Calculated properties

Formula, Case, Method, Remark, Isotropic component of the germanium-73 hyperfine tensor [MHz], ⁷³Ge dipolar hyperfine constant T (A∥ = a_iso + 2T) [MHz]
germanium, "S-O pair (S_Ge–O_i), at the measured lattice, charge +1, spin 1/2, about C1 symmetry, nucleus: Ge with 4 Ge at 2.44 to 2.45 Å, 3.94 Å from the atom with the most spin", DD-PBE0 on HSE06 geometries, the isotropic part lacks core polarization, -20.2, -1.13